Computed values

Calculations on a Cr3F19Sr5(001) slab in P1 with r2SCAN (remark: perhaps lowered by a distortion) yield a surface energy of 0.64 J/m2.
Calculations on the (210) surface of MnSn in P4/nmm with r2SCAN (remark: perhaps lowered by a distortion) yield a surface energy of 0.63 J/m2.
Calculations on the (114) surface of MgRuSn4 in I4/mcm with r²SCAN+rVV10 yield a surface energy of 0.95 J/m2.
Calculations on a BrCl2K3(21-32) slab in P-3m1 with r2SCAN yield a surface energy of 0.23 J/m2.
Calculations on a CuTi2(110) slab in I4/mmm with r2SCAN yield a surface energy of 2.20 J/m2.
With r2SCAN, we obtain for an Al5FeHo(113) slab in P4/mmm a surface energy of 1.64 J/m2.
Calculations on an AgGaMgTe3(101) slab in Cc with r2SCAN yield a surface energy of 0.33 J/m2.
With r²SCAN+rVV10, we obtain for an As2BaPt(061) slab in Cmcm a surface energy of 0.82 J/m2.
Calculations on a Se4Sn3(310) slab in Cmmm with r²SCAN+rVV10 yield a surface energy of 0.27 J/m2.
Calculations on an iron monoaluminide(210) slab in P4/mmm with r2SCAN yield a surface energy of 2.06 J/m2.
Calculations on a CrRhTi2(211) slab in Fm-3m with r2SCAN yield a surface energy of 2.30 J/m2.
With r2SCAN, we obtain for a GeLaMn2N(010) slab in Cmcm a surface energy of 1.37 J/m2.